Calculated properties

We ran AM05 on cubic CoPd3Si8 (Pm-3m) and found that its formation enthalpy is -0.39 eV per atom.
We ran DFT (r2SCAN) on Ta2ZnAl (Amm2) and found that its formation enthalpy is -0.16 eV per atom.
We ran hybrid DFT (HSE06) on hexagonal SrPdTe (P-6m2) (remark: doubtful: it includes the strain energy of another functional's geometry) and found that its formation enthalpy is -1.38 eV per atom.
We ran DFT (r2SCAN) on monoclinic La2YCuO6 (P2/m) and found that its formation enthalpy is -2.97 eV per atom.
When 2H-BaNiO3 is calculated with DFT (LDA) (remark: doubtful: it includes the strain energy of another functional's geometry), the formation enthalpy is -2.03 eV per atom.
When NbTiRuC (P-6m2) is calculated with PET-OMAD-S (machine-learned potential), the formation enthalpy is -0.51 eV per atom.
We ran SevenNet-l3i5 (machine-learned potential) on orthorhombic MgZn2O3 (Immm) and found that its formation enthalpy is -1.77 eV per atom.
When orthorhombic ZnTa2O6 (Imm2) is calculated with N12 (remark: doubtful: it includes the strain energy of another functional's geometry), the formation enthalpy is -2.48 eV per atom.
We ran MACE-MPA-0 (machine-learned potential) on tetragonal Y2RuAgC (P4/mmm) and found that its formation enthalpy is -0.41 eV per atom.
We ran TM on tetragonal TaPd6Al (P4/mmm) and found that its formation enthalpy is -0.58 eV per atom.
When tetragonal HfV2WO10 (P4) is calculated with mBEEF (remark: doubtful: it includes the strain energy of another functional's geometry), the formation enthalpy is -2.69 eV per atom.
When tetragonal TiAg2 (P4/nmm) is calculated with DFT (PBEsol), the formation enthalpy is -0.05 eV per atom.
We ran LAK on orthorhombic Ba4AsBr5 (Immm) (remark: doubtful: it includes the strain energy of another functional's geometry) and found that its formation enthalpy is -2.34 eV per atom.
We ran DFT (r2SCAN) on orthorhombic SrZnInGe2 (Imm2) and found that its formation enthalpy is -0.32 eV per atom.
We ran hybrid DFT (HSE06) on monoclinic Lu2TiO5 (C2/c) and found that its formation enthalpy is -3.48 eV per atom.
When tetragonal AgCu2InSe4 (I-42m) is calculated with hybrid DFT (HSE06), the formation enthalpy is -0.28 eV per atom.